Crystal & Symmetry & Case & Theory & Remark & Result \\
\hline
BaNi$_{2}$Pb$_{2}$O$_{7}$ & I4/mmm & - & PBEsol & not the ground state & electronic DOS in a window of about ±0.4 eV centered on the Fermi energy 0.366 states/eV per atom; spin polarisation in the vicinity of the Fermi level 6.10 %; largest local magnetic moment (spin contribution) 1.351 μ_B \\
Ta$_{2}$MoIr & Fm$\bar{3}$m & cell parameters taken from Ta$_{2}$NbIr & HSE06 & - & electronic DOS in a window of about ±0.2 eV centered on the Fermi energy 0.537 states/eV per atom; mean Fermi velocity ⟨v$_{F}$⟩ 4.781 10⁵ m/s \\
Ga$_{4}$PAs$_{3}$ & P$\bar{4}$m2 & - & r²SCAN & without LO-TO splitting & highest Γ-point phonon frequency 358 cm⁻¹ \\
RbICl$_{2}$ & P6$_{3}$/mmc & - & GAM & - & C$_{44}$ -1.06 GPa \\